r2SCAN+rVV10 with HSE06 band edges gives P-31m CaSb2O6(10-11) on R-3m MgB9N(10-11) an E$_{v}$(CaSb$_{2}$O$_{6}$) - E$_{v}$(MgB$_{9}$N) of -2.98 eV and an E$_{c}$(CaSb$_{2}$O$_{6}$) - E$_{c}$(MgB$_{9}$N) of -0.534 eV.